Calculated properties

At the B3LYP-D4/C-PCM level, the first transition state of Ga-As bond breaking in the aqueous etching of GaAs by H3PO4 (modeled with the Ga(OH)2(H2O)-AsH2 cluster) (3 further explicit waters, etchant at 1 mol/L, a path on which the metal first binds the new group; at this point: Ga-O forms) shows a d(Ga–As) for the bond to the leaving group of 2.411 angstrom, an imaginary-mode frequency ν_i (magnitude) of 60 1/cm, a length of the partially formed Ga-O bond of 2.820 angstrom and a bond angle between the attacking and departing groups of 85 °. According to B3LYP-D4/C-PCM, the GaAs model cluster Ga(OH)2(H2O)-AsH2 at the second intermediate of its gallium–arsenic bond cleavage by H3PO4 in aqueous medium (3 further explicit waters, etchant at 1 mol/L, a path on which the metal first binds the new group; at this point: with the bond whole and a new group other than water on the metal) has a d(Ga–As) for the bond to the leaving group of 2.450 angstrom.